Simulation summary

According to r2SCAN meta-GGA, the V_Ir–Cl complex in IrSi (Pnma) (remark: not checked against measurements; the small cell strains the interstitial, raising its energy) has a log₁₀(N_vac/N_host) for a trapped Cl fraction of 0.5 at T = 100 °C of -45.8, a log₁₀(N_vac/N_host) for a trapped Cl fraction of 0.5 at T = 400 °C of -25.5 and a log₁₀(N_vac/N_host) for a trapped Cl fraction of 0.5 at T = 800 °C of -16.0.
According to r²SCAN+rVV10 on rescaled r²SCAN geometries, the V_Si–Cl complex in Ni₂Si (Pnma) (remark: not checked against measurements; the small cell strains the interstitial, raising its energy) has a log₁₀(N_vac/N_host) for a trapped Cl fraction of 0.5 at T = 100 °C of -61.4, a log₁₀(N_vac/N_host) for a trapped Cl fraction of 0.5 at T = 400 °C of -34.4 and a log₁₀(N_vac/N_host) for a trapped Cl fraction of 0.5 at T = 800 °C of -22.0.
According to RPBE on rescaled r²SCAN geometries, the V_Rh–Cl complex in RhSi (Pnma) (remark: not checked against measurements) has a log₁₀(N_vac/N_host) for a trapped Cl fraction of 0.5 at T = 100 °C of -48.9, a log₁₀(N_vac/N_host) for a trapped Cl fraction of 0.5 at T = 400 °C of -27.1 and a log₁₀(N_vac/N_host) for a trapped Cl fraction of 0.5 at T = 800 °C of -17.0.